Simulation summary

tetragonal Th$_{2}$Pd$_{2}$In (P4/mbm), (100) slab, 3.9 Å slab
functional: DFT (PBEsol)
density of states within about 0.2 eV of the Fermi energy: 1.179 states/eV per atom

AgIn3 (P-6m2), (11-20) surface, 9.7 Å film
functional: PBEsol+D3(BJ)
remark: doubtful
density of states within about 0.2 eV of the Fermi energy: 0.302 states/eV per atom